Calculated properties

Meep, on r2SCAN gives ordered Hf0.5Ti0.5Os (space group Fm-3m, No. 225) a wire-grid polarizer extinction ratio at 365 nm of 39.6 dB and a wire-grid polarizer transmittance at 365 nm of 66 %.